Simulation summary

crystal & case & method & remark & log10(r$_{net}$ / s⁻¹) per site at 150 °C, competing reactions neglected & log10(r$_{net}$ / s⁻¹) per site at 250 °C, competing reactions neglected & log10(r$_{net}$ / s⁻¹) per site at 350 °C, competing reactions neglected \\
\hline
methylated amorphous SiO2 (a model of SiOCH), with 2.8 Si-CH3 and 1.4 OH per nm² & reaction O-[C3H9Si]* + Ru(EtCp)(NC4H4) → O-Ru(NC4H4)* + [C3H9Si]EtCp (Ru(EtCp)(NC4H4) = (ethylcyclopentadienyl)(pyrrolyl)ruthenium) at a full inhibitor layer of (dimethylamino)trimethylsilane (bound by SiMe3(NMe2) + H* → SiC3H9* + C2H7N; 0.7 per nm²), 1.45 nm² cell, gas at 10 Pa & transition-state theory on optB88-vdW//r2SCAN+rVV10 & not checked against measurements; a higher saddle may lie on the way; from a constrained structure, not a true saddle; one patch of a glass that a learned potential made; the slab may have a lower form; with estimated vibrations & -45.0 & -36.8 & -31.2 \\